Simulation summary

monoclinic LaY3O6 [C2], holes; HSE06 + spin-orbit coupling (remark: The holes are so heavy that they may hop rather than move in bands, which the calculation assumes); thermoelectric power at 900 K and a carrier density of 1e+18 cm⁻³: 808 uV/K; thermoelectric power at 900 K and a carrier density of 1e+19 cm⁻³: 610 uV/K; thermoelectric power at 900 K and a carrier density of 1e+20 cm⁻³: 412 uV/K; thermoelectric power at 900 K and a carrier density of 1e+21 cm⁻³: 216 uV/K
rhombohedral SrZr(BO3)2 [R-3], electron carriers; HSE06 + spin-orbit coupling; thermoelectric power at 900 K and a carrier density of 1e+18 cm⁻³: -810 uV/K; thermoelectric power at 900 K and a carrier density of 1e+19 cm⁻³: -612 uV/K; thermoelectric power at 900 K and a carrier density of 1e+20 cm⁻³: -413 uV/K; thermoelectric power at 900 K and a carrier density of 1e+21 cm⁻³: -216 uV/K
tetragonal In2TeS2 [I41md], holes; HSE06 + spin-orbit coupling; thermoelectric power at 900 K and a carrier density of 1e+18 cm⁻³: 776 uV/K; thermoelectric power at 900 K and a carrier density of 1e+19 cm⁻³: 577 uV/K; thermoelectric power at 900 K and a carrier density of 1e+20 cm⁻³: 380 uV/K; thermoelectric power at 900 K and a carrier density of 1e+21 cm⁻³: 188 uV/K
tetragonal Zn2GeS4 [I-42m], holes; HSE06 + spin-orbit coupling; thermoelectric power at 900 K and a carrier density of 1e+18 cm⁻³: 806 uV/K; thermoelectric power at 900 K and a carrier density of 1e+19 cm⁻³: 608 uV/K; thermoelectric power at 900 K and a carrier density of 1e+20 cm⁻³: 410 uV/K; thermoelectric power at 900 K and a carrier density of 1e+21 cm⁻³: 218 uV/K
hexagonal AlRhO3 [P63/mmc], electron carriers; r2SCAN + spin-orbit coupling; thermoelectric power at 900 K and a carrier density of 1e+18 cm⁻³: -833 uV/K; thermoelectric power at 900 K and a carrier density of 1e+19 cm⁻³: -635 uV/K; thermoelectric power at 900 K and a carrier density of 1e+20 cm⁻³: -437 uV/K; thermoelectric power at 900 K and a carrier density of 1e+21 cm⁻³: -243 uV/K
tetragonal Zr2Ni2InSb [I-42d], holes; r2SCAN + spin-orbit coupling (remark: The undoped crystal's own electrons and holes change the coefficient by 10 μV/K or more up to 10¹⁹ per cm³ at 600 K and up to 10²⁰ at 900 K, and the second set's often at heavier doping and lower temperature too. Those values, of which some even have their sign reversed, hang on the gap, and on giving electrons and holes the same relaxation time. HSE06 gives these bands a gap of 0.58 eV); thermoelectric power at 900 K and a carrier density of 1e+18 cm⁻³: -198 uV/K; thermoelectric power at 900 K and a carrier density of 1e+19 cm⁻³: -91 uV/K; thermoelectric power at 900 K and a carrier density of 1e+20 cm⁻³: 342 uV/K; thermoelectric power at 900 K and a carrier density of 1e+21 cm⁻³: 210 uV/K
hexagonal KMgP3O9 [P-6c2], holes; HSE06 + spin-orbit coupling; thermoelectric power at 900 K and a carrier density of 1e+18 cm⁻³: 794 uV/K; thermoelectric power at 900 K and a carrier density of 1e+19 cm⁻³: 596 uV/K; thermoelectric power at 900 K and a carrier density of 1e+20 cm⁻³: 397 uV/K; thermoelectric power at 900 K and a carrier density of 1e+21 cm⁻³: 199 uV/K
tetragonal La2BiN [P4/nmm], holes; r2SCAN + spin-orbit coupling (remark: The undoped crystal's own electrons and holes change the coefficient by 10 μV/K or more up to 10²⁰ per cm³ at 300 K, up to 10²⁰ at 600 K and up to 10²¹ at 900 K, and the second set's often at heavier doping and lower temperature too. Those values, of which some even have their sign reversed, hang on the overlap, and on giving electrons and holes the same relaxation time. r2SCAN can close a real gap. HSE06 gives these bands no gap); thermoelectric power at 900 K and a carrier density of 1e+18 cm⁻³: 1 uV/K; thermoelectric power at 900 K and a carrier density of 1e+19 cm⁻³: 3 uV/K; thermoelectric power at 900 K and a carrier density of 1e+20 cm⁻³: 22 uV/K; thermoelectric power at 900 K and a carrier density of 1e+21 cm⁻³: 92 uV/K
krieselite (Al2GeO4F2), holes; HSE06 + spin-orbit coupling; thermoelectric power at 900 K and a carrier density of 1e+18 cm⁻³: 760 uV/K; thermoelectric power at 900 K and a carrier density of 1e+19 cm⁻³: 562 uV/K; thermoelectric power at 900 K and a carrier density of 1e+20 cm⁻³: 364 uV/K; thermoelectric power at 900 K and a carrier density of 1e+21 cm⁻³: 175 uV/K
LiNb3O8 [Cmcm], electrons; r2SCAN + spin-orbit coupling; thermoelectric power at 900 K and a carrier density of 1e+18 cm⁻³: -691 uV/K; thermoelectric power at 900 K and a carrier density of 1e+19 cm⁻³: -492 uV/K; thermoelectric power at 900 K and a carrier density of 1e+20 cm⁻³: -295 uV/K; thermoelectric power at 900 K and a carrier density of 1e+21 cm⁻³: -101 uV/K
NaTmS2 [R-3m], electrons; HSE06; thermoelectric power at 900 K and a carrier density of 1e+18 cm⁻³: -675 uV/K; thermoelectric power at 900 K and a carrier density of 1e+19 cm⁻³: -477 uV/K; thermoelectric power at 900 K and a carrier density of 1e+20 cm⁻³: -282 uV/K; thermoelectric power at 900 K and a carrier density of 1e+21 cm⁻³: -115 uV/K
monoclinic BaAgInSe3 [P21/m], holes; HSE06 + spin-orbit coupling; thermoelectric power at 900 K and a carrier density of 1e+18 cm⁻³: 645 uV/K; thermoelectric power at 900 K and a carrier density of 1e+19 cm⁻³: 448 uV/K; thermoelectric power at 900 K and a carrier density of 1e+20 cm⁻³: 252 uV/K; thermoelectric power at 900 K and a carrier density of 1e+21 cm⁻³: 68 uV/K
β-BaB4O7, electron carriers; HSE06 + spin-orbit coupling; thermoelectric power at 900 K and a carrier density of 1e+18 cm⁻³: -740 uV/K; thermoelectric power at 900 K and a carrier density of 1e+19 cm⁻³: -542 uV/K; thermoelectric power at 900 K and a carrier density of 1e+20 cm⁻³: -344 uV/K; thermoelectric power at 900 K and a carrier density of 1e+21 cm⁻³: -153 uV/K
trigonal BaNbVO6 [P3], electron carriers; r2SCAN + spin-orbit coupling (remark: The electrons are so heavy that they may hop rather than move in bands, which the calculation assumes); thermoelectric power at 900 K and a carrier density of 1e+18 cm⁻³: -894 uV/K; thermoelectric power at 900 K and a carrier density of 1e+19 cm⁻³: -696 uV/K; thermoelectric power at 900 K and a carrier density of 1e+20 cm⁻³: -497 uV/K; thermoelectric power at 900 K and a carrier density of 1e+21 cm⁻³: -299 uV/K
monoclinic Ag3HfF7 [Cm], holes; HSE06 + spin-orbit coupling (remark: The holes are so heavy that they may hop rather than move in bands, which the calculation assumes); thermoelectric power at 900 K and a carrier density of 1e+18 cm⁻³: 878 uV/K; thermoelectric power at 900 K and a carrier density of 1e+19 cm⁻³: 680 uV/K; thermoelectric power at 900 K and a carrier density of 1e+20 cm⁻³: 482 uV/K; thermoelectric power at 900 K and a carrier density of 1e+21 cm⁻³: 282 uV/K
orthorhombic Cs2SnAs2 [Ibam], electron carriers; HSE06 + spin-orbit coupling; thermoelectric power at 900 K and a carrier density of 1e+18 cm⁻³: -748 uV/K; thermoelectric power at 900 K and a carrier density of 1e+19 cm⁻³: -550 uV/K; thermoelectric power at 900 K and a carrier density of 1e+20 cm⁻³: -353 uV/K; thermoelectric power at 900 K and a carrier density of 1e+21 cm⁻³: -160 uV/K
tetragonal Ca2Bi [I4/mmm], electron carriers; r2SCAN + spin-orbit coupling (remark: The undoped crystal's own electrons and holes change the coefficient by 10 μV/K or more up to 10¹⁹ per cm³ at 300 K, up to 10²⁰ at 600 K and up to 10²⁰ at 900 K, and the second set's often at heavier doping and lower temperature too. Those values hang on the gap, and on giving electrons and holes the same relaxation time. r2SCAN usually makes a gap too narrow. HSE06 gives these bands a gap of 0.44 eV); thermoelectric power at 900 K and a carrier density of 1e+18 cm⁻³: -102 uV/K; thermoelectric power at 900 K and a carrier density of 1e+19 cm⁻³: -104 uV/K; thermoelectric power at 900 K and a carrier density of 1e+20 cm⁻³: -120 uV/K; thermoelectric power at 900 K and a carrier density of 1e+21 cm⁻³: -79 uV/K
tetragonal Rb3SiF7 [P4/mbm], electron carriers; r2SCAN + spin-orbit coupling; thermoelectric power at 900 K and a carrier density of 1e+18 cm⁻³: -546 uV/K; thermoelectric power at 900 K and a carrier density of 1e+19 cm⁻³: -349 uV/K; thermoelectric power at 900 K and a carrier density of 1e+20 cm⁻³: -166 uV/K
Li2NbO3 [C2/m], holes; HSE06 + spin-orbit coupling; thermoelectric power at 900 K and a carrier density of 1e+18 cm⁻³: 772 uV/K; thermoelectric power at 900 K and a carrier density of 1e+19 cm⁻³: 575 uV/K; thermoelectric power at 900 K and a carrier density of 1e+20 cm⁻³: 377 uV/K; thermoelectric power at 900 K and a carrier density of 1e+21 cm⁻³: 188 uV/K
orthorhombic PbPdO2 [Imma], electron carriers; r2SCAN + spin-orbit coupling (remark: The undoped crystal's own electrons and holes change the coefficient by 10 μV/K or more up to 10²⁰ per cm³ at 300 K, up to 10²⁰ at 600 K and up to 10²⁰ at 900 K, and the second set's often at heavier doping and lower temperature too. Those values, of which some even have their sign reversed, hang on the overlap, and on giving electrons and holes the same relaxation time. r2SCAN can close a real gap. HSE06 gives these bands a gap of 0.94 eV); thermoelectric power at 900 K and a carrier density of 1e+18 cm⁻³: 9 uV/K; thermoelectric power at 900 K and a carrier density of 1e+19 cm⁻³: -1 uV/K; thermoelectric power at 900 K and a carrier density of 1e+20 cm⁻³: -92 uV/K; thermoelectric power at 900 K and a carrier density of 1e+21 cm⁻³: -140 uV/K
tetragonal Ag2SiP2 [I-42d], holes; HSE06 + spin-orbit coupling; thermoelectric power at 900 K and a carrier density of 1e+18 cm⁻³: 274 uV/K; thermoelectric power at 900 K and a carrier density of 1e+19 cm⁻³: 305 uV/K; thermoelectric power at 900 K and a carrier density of 1e+20 cm⁻³: 158 uV/K; thermoelectric power at 900 K and a carrier density of 1e+21 cm⁻³: 105 uV/K
La2Sn2O7 [Fd-3m], electrons; r2SCAN + spin-orbit coupling; thermoelectric power at 900 K and a carrier density of 1e+18 cm⁻³: -507 uV/K; thermoelectric power at 900 K and a carrier density of 1e+19 cm⁻³: -311 uV/K; thermoelectric power at 900 K and a carrier density of 1e+20 cm⁻³: -135 uV/K
Sc4GeTe4 [C2/m], holes; HSE06 + spin-orbit coupling; thermoelectric power at 900 K and a carrier density of 1e+18 cm⁻³: -34 uV/K; thermoelectric power at 900 K and a carrier density of 1e+19 cm⁻³: -32 uV/K; thermoelectric power at 900 K and a carrier density of 1e+20 cm⁻³: -15 uV/K; thermoelectric power at 900 K and a carrier density of 1e+21 cm⁻³: 38 uV/K
Al6(BO3)5F3 [P63/m], holes; HSE06 + spin-orbit coupling (remark: The holes are so heavy that they may hop rather than move in bands, which the calculation assumes); thermoelectric power at 900 K and a carrier density of 1e+18 cm⁻³: 851 uV/K; thermoelectric power at 900 K and a carrier density of 1e+19 cm⁻³: 653 uV/K; thermoelectric power at 900 K and a carrier density of 1e+20 cm⁻³: 455 uV/K; thermoelectric power at 900 K and a carrier density of 1e+21 cm⁻³: 256 uV/K